Computed values

MoWTaP3 (space group No. 38) by r2SCAN => lattice constant a 3.219 Å, lattice constant b 3.265 Å, lattice constant c 17.01 Å